DFT results

## fluorite-type SnO2 (space group Fm-3m)
HSE06+BSE results
RI at 589 nm (incl. excitons): 2.404
expt.: SnO2 (tetragonal, P42/mnm): refractive index = 1.996 (at 589 nm)

## ordered Hf0.75Zr0.25O2 (space group Amm2, No. 38), +3% equibiaxial strain in (001), other strain components zero
G0W0+BSE results
RI at 589 nm (incl. excitons): 2.217

## LaSbO4 (space group I41/a, No. 88)
HSE06+BSE results
RI at 589 nm (incl. excitons): 2.087

## SbInO3 (space group Pnma, No. 62), [010], [001] shear strain component = +3.6%
G0W0+BSE results
RI at 589 nm (incl. excitons): 2.568

## La3LuSc2O9 (space group P3m1, No. 156), -3% equibiaxial strain in (0001), other strain components zero
HSE06+BSE results
RI at 589 nm (incl. excitons): 2.199

## Hf2SiGeO8 (space group Pmma)
HSE06+BSE results
RI at 589 nm (incl. excitons): 2.021

## MgLu2SiO6 (space group R-3, No. 148)
HSE06+BSE results
RI at 589 nm (incl. excitons): 2.025

## double perovskite Ba2YSbO6, [110], [001] shear strain component = +4.5%
HSE06+BSE results
RI at 589 nm (incl. excitons): 2.078